First-principles data

| crystal | space group | theory | net spin moment [Bohr magnetons per atom] | lab value |
|---|---|---|---|---|
| Li3Co2H9 | #164 | DFT-r2SCAN | 0.0 | - |
| CsAg2NbS4 | #121 | r²SCAN+rVV10 | 0.0 | - |
| Cs2RuH6Te | Imm2 | DFT-r2SCAN | 0.0 | - |
| CsMn(OH)4 | #2 | r²SCAN+rVV10 | 0.0 | - |
| Cu3MnFeS4 | #121 | DFT-r2SCAN | 0.0 | - |
| K8Sb3 | #164 | DFT-r2SCAN | 0.1 | - |
| BaCuMn2O6 | #12 | DFT-PBE | 0.0 | - |
| mercury(I) oxide (Hg2O) | #14 | DFT-PBEsol | 0.0 | - |
| Bi2CuO4 | P21/c | DFT-r2SCAN | 0.0 | - |
| Ni4Mn5O14 | #2 | r²SCAN+U | 0.3 | - |
| Cs4NiPdO4 | #12 | r²SCAN+rVV10 | 0.0 | - |
| monoclinic Lu2O3 | C2/m | r²SCAN+rVV10 | 0.0 | - |
| manganese(IV) oxyhydroxide (MnO(OH)2) | #8 | r²SCAN+U | 0.0 | - |
| LiNbSe2 | P63/mmc | HSE06+D3 | 0.0 | - |
| Tl2PbZrS4 | C2/c | DFT-PBE | 0.0 | - |
| hexagonal Laves phase GdOs2 | - | DFT-PBE | 2.3 | saturation moment per atom 2.23 μB (MgZn2 type, 0 K) |